Simulation summary

1. ReMoS2Se2 [P-6m2]: r2SCAN (remark: doubtful: it includes the strain energy of another functional's geometry) enthalpy of formation -0.52 eV/atom